Relaxed structures from a DFT study of F at the Σ27 (115)[1-10] symmetric tilt grain boundary in fcc Cu

They can include metastable forms and reference structures, such as a clean host or a free molecule. Learned potentials proposed many of the starting structures, and made any amorphous part.

A slab (Cu215F), relaxed in r2SCAN with the first 30 atoms held:
216
Lattice="7.5851 0 0 0 13.1378 0 0 0 37.52" pbc="T T F"
Cu 1.266 6.223 17.369
Cu 3.794 6.223 17.369
Cu 6.323 6.223 17.369
Cu 1.266 12.188 17.697
Cu 3.794 12.188 17.697
Cu 6.323 12.188 17.697
Cu 0.002 4.132 17.846
Cu 2.53 4.132 17.846
Cu 5.058 4.132 17.846
Cu 1.266 9.626 17.923
Cu 3.794 9.626 17.923
Cu 6.323 9.626 17.923
Cu 0.002 1.092 18.563
Cu 2.53 1.092 18.563
Cu 5.058 1.092 18.563
Cu 0.002 7.661 18.952
Cu 2.53 7.661 18.952
Cu 5.058 7.661 18.952
Cu 1.266 3.057 19.593
Cu 3.794 3.057 19.593
Cu 6.323 3.057 19.593
Cu 0.002 10.701 19.669
Cu 2.53 10.701 19.669
Cu 5.058 10.701 19.669
Cu 1.266 5.619 19.819
Cu 3.794 5.619 19.819
Cu 6.323 5.619 19.819
Cu 1.266 12.792 20.146
Cu 3.794 12.792 20.146
Cu 6.323 12.792 20.146
Cu 2.511 5.335 6.493
Cu 5.04 5.335 6.493
Cu 7.568 5.335 6.493
Cu 1.25 9.742 7.045
Cu 3.779 9.743 7.045
Cu 6.307 9.743 7.045
Cu 2.514 2.805 7.158
Cu 5.042 2.805 7.158
Cu 7.571 2.805 7.159
Cu 1.255 0.557 7.464
Cu 3.783 0.558 7.464
Cu 6.312 0.557 7.463
Cu 1.249 7.217 7.536
Cu 3.777 7.218 7.535
Cu 6.306 7.218 7.535
Cu 2.514 11.55 8.2
Cu 5.042 11.55 8.2
Cu 7.57 11.55 8.199
Cu 1.248 4.642 8.416
Cu 3.776 4.642 8.416
Cu 6.305 4.642 8.416
Cu 2.515 8.921 8.933
Cu 5.044 8.921 8.933
Cu 7.572 8.921 8.933
Cu 1.248 2.26 9.213
Cu 3.776 2.26 9.213
Cu 6.304 2.26 9.213
Cu 2.515 6.473 9.623
Cu 5.043 6.473 9.623
Cu 7.571 6.473 9.623
Cu 1.249 13.012 9.816
Cu 3.777 13.012 9.816
Cu 6.306 13.012 9.816
Cu 1.255 10.632 10.332
Cu 3.784 10.632 10.332
Cu 6.312 10.632 10.332
Cu 2.515 4 10.489
Cu 5.043 4 10.489
Cu 7.571 3.999 10.489
Cu 1.255 8.223 10.973
Cu 3.783 8.223 10.973
Cu 6.311 8.223 10.973
Cu 2.516 1.517 11.252
Cu 5.045 1.516 11.252
Cu 7.573 1.516 11.252
Cu 1.257 5.773 11.68
Cu 3.785 5.773 11.68
Cu 6.314 5.773 11.68
Cu 2.52 12.273 11.886
Cu 5.048 12.274 11.886
Cu 7.577 12.273 11.886
Cu 2.525 9.913 12.441
Cu 5.054 9.913 12.442
Cu 7.582 9.913 12.441
Cu 1.258 3.221 12.521
Cu 3.787 3.222 12.521
Cu 6.315 3.222 12.521
Cu 2.526 7.494 12.995
Cu 5.055 7.495 12.996
Cu 7.583 7.494 12.995
Cu 1.256 0.788 13.366
Cu 3.784 0.788 13.367
Cu 6.313 0.788 13.367
Cu -0.001 4.984 13.67
Cu 2.528 4.984 13.67
Cu 5.056 4.984 13.67
Cu 1.263 11.582 14.011
Cu 3.791 11.582 14.01
Cu 6.319 11.582 14.01
Cu 1.267 9.148 14.481
Cu 3.795 9.148 14.481
Cu 6.323 9.147 14.481
Cu 2.526 2.526 14.599
Cu 5.054 2.526 14.599
Cu 7.582 2.526 14.599
Cu 1.268 6.678 14.953
Cu 3.796 6.677 14.953
Cu 6.325 6.677 14.953
Cu 2.523 0.129 15.626
Cu 5.052 0.129 15.625
Cu 7.581 0.129 15.625
Cu 1.265 4.363 15.723
Cu 3.793 4.363 15.724
Cu 6.322 4.363 15.724
Cu 0.001 10.745 16.029
Cu 2.529 10.745 16.029
Cu 5.058 10.745 16.029
Cu 0.006 8.187 16.424
Cu 2.534 8.187 16.424
Cu 5.063 8.187 16.424
Cu 1.263 2.1 16.736
Cu 3.792 2.099 16.736
Cu 6.32 2.099 16.736
Cu 1.262 8.668 20.78
Cu 3.792 8.666 20.783
Cu 6.318 8.665 20.783
Cu 0.006 1.617 21.09
Cu 2.534 1.618 21.09
Cu 5.062 1.617 21.089
Cu 0 4.178 21.489
Cu 2.53 4.179 21.489
Cu 5.057 4.177 21.488
Cu 1.265 10.931 21.791
Cu 3.794 10.93 21.791
Cu 6.321 10.93 21.79
Cu 2.523 6.7 21.895
Cu 5.052 6.699 21.894
Cu 7.581 6.7 21.894
Cu 1.268 0.107 22.559
Cu 3.796 0.106 22.561
Cu 6.323 0.107 22.56
Cu 2.526 9.096 22.918
Cu 5.054 9.096 22.926
Cu 7.582 9.096 22.919
Cu 1.266 2.579 23.031
Cu 3.794 2.576 23.031
Cu 6.324 2.578 23.031
Cu 1.262 5.02 23.507
Cu 3.791 5.02 23.508
Cu 6.32 5.02 23.508
Cu 5.055 11.546 23.847
Cu 2.527 11.551 23.843
Cu 7.583 11.551 23.843
Cu 1.256 7.366 24.159
Cu 3.783 7.364 24.163
Cu 6.314 7.363 24.163
Cu 2.525 0.922 24.516
Cu 5.053 0.914 24.518
Cu 7.582 0.92 24.516
Cu 1.257 9.792 24.999
Cu 3.781 9.787 25.008
Cu 6.317 9.787 25.008
Cu 2.525 3.347 25.065
Cu 5.053 3.341 25.052
Cu 7.582 3.347 25.065
Cu 0 5.716 25.635
Cu 2.512 5.715 25.634
Cu 5.048 5.711 25.631
Cu 1.256 12.336 25.836
Cu 3.783 12.33 25.838
Cu 6.314 12.33 25.837
Cu 0 8.09 26.294
Cu 2.503 8.09 26.293
Cu 5.044 8.093 26.289
Cu 3.785 1.646 26.533
Cu 6.308 1.646 26.532
Cu 1.254 1.658 26.532
Cu 2.507 10.565 27.043
Cu 5.043 10.558 27.04
Cu 7.579 10.565 27.043
Cu 3.791 4.06 27.146
Cu 6.303 4.059 27.145
Cu 1.254 4.082 27.162
Cu 3.763 6.44 27.694
Cu 6.322 6.439 27.693
Cu 1.249 6.471 27.79
Cu 2.514 13.044 27.886
Cu 5.042 13.023 27.894
Cu 7.57 13.044 27.885
Cu 3.739 8.83 28.329
Cu 6.34 8.83 28.329
Cu 1.246 8.828 28.383
Cu 2.517 2.36 28.562
Cu 5.043 2.363 28.562
Cu 7.569 2.36 28.562
Cu 1.247 11.224 29.116
Cu 3.762 11.206 29.113
Cu 6.317 11.205 29.113
Cu 2.535 4.906 29.238
Cu 7.55 4.904 29.237
Cu 5.043 4.961 29.292
Cu 1.248 0.683 29.957
Cu 3.788 0.673 29.96
Cu 6.293 0.672 29.96
Cu 3.818 7.094 30.009
Cu 6.281 7.094 30.008
Cu 5.041 9.365 30.33
Cu 1.251 3.169 30.459
Cu 3.781 3.161 30.47
Cu 6.304 3.16 30.471
Cu 2.594 9.443 30.455
Cu 7.486 9.444 30.456
Cu 5.039 11.922 31.017
Cu 2.512 12.004 31.021
Cu 7.566 12.004 31.021
F 1.247 8.825 31.695
